DFT-r2SCAN gives Br at a vacancy trap on the Ir sublattice of IrSi (iridium monosilicide) in Pnma (Br next to 6 Si and 1 Ir) a Bader charge of Br of -0.62 e and a Bader volume of Br of 19.1 Å³.
r2SCAN on r2SCAN+rVV10 geometries predicts that a Br atom (bonded to 3 Cu of the surface; one of 2 alike) of reacted GaBr3 (split into BrGa (on Cu) and 2 × Br (on Cu)) on pristine Cu(111) (coverage 1.14 per nm²) (remark: other products may be lower) has a Bader charge of Br (ground state) of -0.44 e, a Bader charge of Br (with the core hole, counting its charge) of 0.03 e and an adsorbate's gain of Bader electrons with the core hole (which overstates the charge transfer) of 0.61.
r2SCAN on r2SCAN+rVV10 geometries predicts that a Br atom (in Br3Ti; bonded to Ti) of reacted TiBr4 (split into Br3Ti (on Ir and O) and Br (on Ir)) on Ir(111), with a quarter layer of O in fcc hollows (2×2) (coverage 0.98 per nm²) (remark: other products may be lower) has a Bader charge of Br (ground state) of -0.52 e, a Bader charge of Br (with the core hole, counting its charge) of 0.06 e and an adsorbate's gain of Bader electrons with the core hole (which overstates the charge transfer) of 0.74.